Hf6CrMn3Ga2N2 [R-3m, #166] by r2SCAN => calculated energy band gap 0.0 eV
RuWO5 [P-1, #2] by r2SCAN+rVV10 => calculated energy band gap 0.0 eV